With ωB97M-V//ωB97X-D3(BJ), we obtain for dissociative electron ionisation of isolated Rh(OH)3 (products: Rh(OH)2, OH⁺, 2 e⁻) (remark: not checked against measurements) a thermochemical threshold E_th(0 K) of 15.51 eV.
With PBE0-D3(BJ)//ωB97X-D3(BJ), we obtain for the gas-phase dissociative electron attachment e⁻ + AlH2(NHMe) → AlH2⁻ + NHMe (remark: not checked against measurements) a thermochemical threshold E_th(0 K) of 3.12 eV.
Calculations on dissociative electron ionisation of isolated Cr(CO)4 (products: Cr(CO)3, CO⁺, 2 e⁻) with r2SCAN-D4//ωB97X-D3(BJ) (remark: the double hybrid and the other functionals disagree; a ground state's spin is unsure) yield a thermochemical threshold E_th(0 K) of 15.81 eV.
Calculations on the gas-phase dissociative electron attachment e⁻ + SiH3(CF3) → SiH3⁻ + CF3 with CCSD(T)//ωB97X-D3(BJ) (remark: not checked against measurements) yield a thermochemical threshold E_th(0 K) of 2.27 eV.
With B2GP-PLYP-D3(BJ)//ωB97X-D3(BJ), we obtain for SiF(NCO)⁻ formation by electron attachment to gas-phase SiF2(NCO) with loss of a neutral fluorine atom (remark: not checked against measurements) a thermochemical threshold E_th(0 K) of 3.89 eV.
Calculations on dissociative electron capture by gaseous TaCl3(OH) to give TaCl2(OH) + Cl⁻ with CCSD(T)//ωB97X-D3(BJ) (remark: not checked against measurements; a ground state's spin is unsure) yield a thermochemical threshold E_th(0 K) of 0.66 eV.
With r2SCAN-D4//ωB97X-D3(BJ), we obtain for e + HNC → H + CN+ + 2e (dissociative ionization, gas phase) (parent molecule: hydrogen isocyanide) a thermochemical threshold E_th(0 K) of 18.59 eV.
Calculations on the gas-phase dissociative ionization e⁻ + StBu → tBu + S⁺ + 2 e⁻ (parent molecule: tert-butanethiyl radical) with ωB97M-V//ωB97X-D3(BJ) (remark: not checked against measurements) yield a thermochemical threshold E_th(0 K) of 13.37 eV.
Calculations on ion-pair production in the gas phase (e + InClI → InI⁺ + Cl⁻ + e) with PBE0-D3(BJ)//ωB97X-D3(BJ) (remark: not checked against measurements) yield a thermochemical threshold E_th(0 K) of 7.27 eV.
Calculations on the gas-phase dissociative ionization e⁻ + BiH → Bi + H⁺ + 2 e⁻ with ωB97M-V//ωB97X-D3(BJ) (remark: not checked against measurements) yield a thermochemical threshold E_th(0 K) of 15.69 eV.
With B2GP-PLYP-D3(BJ)//ωB97X-D3(BJ), we obtain for the gas-phase dipolar dissociation e⁻ + W(CO)(N2) → W(N2)⁻ + CO⁺ + e⁻ (remark: not checked against measurements; a ground state's spin is unsure) a thermochemical threshold E_th(0 K) of 14.60 eV.
With B2GP-PLYP-D3(BJ)//ωB97X-D3(BJ), we obtain for Ti(NH2)⁻ formation by electron attachment to gas-phase TiCl(NH2) with loss of a neutral chlorine atom (remark: not checked against measurements) a thermochemical threshold E_th(0 K) of 4.42 eV.
Calculations on CrOBr2⁻ formation by electron attachment to gas-phase CrOBr3 with loss of a neutral bromine atom with CCSD(T)//ωB97X-D3(BJ) (remark: not checked against measurements; some of this molecule's thresholds have a large triples correction) yield a thermochemical threshold E_th(0 K) of -1.07 eV.
With r2SCAN-D4//ωB97X-D3(BJ), we obtain for the process e⁻ + CF3NO → CF3 + NO⁻ (dissociative attachment, gas phase) (parent molecule: trifluoronitrosomethane) (remark: not checked against measurements) a thermochemical threshold E_th(0 K) of 1.19 eV.
With r2SCAN-D4//ωB97X-D3(BJ), we obtain for the gas-phase dissociative ionization e⁻ + MgEt(OH) → MgEt + OH⁺ + 2 e⁻ (remark: not checked against measurements) a thermochemical threshold E_th(0 K) of 17.50 eV.
Calculations on dissociative electron ionisation of isolated IrCl(PF3) (products: IrCl, PF3⁺, 2 e⁻) with ωB97M-V//ωB97X-D3(BJ) (remark: not checked against measurements) yield a thermochemical threshold E_th(0 K) of 13.64 eV.